Simulation summary

| compound | space group | case | method | result |
|---|---|---|---|---|
| Al3N5NiSi | No. 53 | - | r²SCAN | E_form -1.22 eV per atom |
| lithium iron oxide Li3FeO4 | No. 13 | - | r2SCAN+U | E_form -1.81 eV per atom |
| intermetallic MnFeCo2Al4 | No. 44 | - | r²SCAN | density ρ 5.66 g/cm3; E_compound − E_competing phases 47 meV/atom; cohesive energy 4.33 eV per atom; D(E_F) 0.30 per eV per atom |
| F2GeLu2Ni(0001) surface | No. 156 | spin-restricted | r²SCAN | surface energy per unit area 0.49 J/m2 |
| CoCuFeN4NiSr2 | No. 2 | - | r²SCAN | E_form -0.45 eV per atom |
| iron oxide Fe3O4 | No. 12 | transition: Néel | HSE06 fit to orders | θ_CW (HSE06, fit to magnetic configurations) -818 K |
| intermetallic LiScRhBi | No. 216 | - | GGA-PBEsol | modulus of rigidity (G) 46 GPa; Young modulus 119 GPa |
| CCr2SiY | No. 63 | - | r²SCAN | magnetic moment per atom 0.00 μ_B/atom |